Simulation summary

r2SCAN-L gives InGe3 [I4/mmm] (remark: doubtful: the cell and its end members may not have kept one structure) a mixing energy relative to In and Ge in the I4/mmm structure of 16.77 meV/atom.